First-principles data

Crystal & System & Theory & Remark & E°_red (vs. SHE) [V] \\
\hline
half-reaction [Ru(C₃H₂O₄)(H₂O)₄]⁺(aq) + e⁻ → [Ru(C₃H₂O₄)(H₂O)₄](aq) & ligand, in any protonation state: malonate & ωB97M-V/C-PCM//B3LYP-D4 with no outer waters and a literature proton hydration energy & the same calculation in ωB97M-V/SMD missed its lab check & 0.66 \\
aqueous half-reaction [CoCl(H2O)5]²⁺ + e⁻ ⇌ [CoCl(H2O)5]⁺ & - & ωB97M-V/C-PCM//B3LYP-D4 with no outer waters and a literature proton hydration energy & the same calculation in ωB97M-V/SMD missed its lab check & 2.90 \\